Computed values

With DFT-HSE06, we obtain for Cs₃PSeS₂ (Cm, no. 8) a mixing enthalpy with respect to R3m Cs₃PS₃ and R3m Cs₃PSe₃ of 0.286 meV/atom.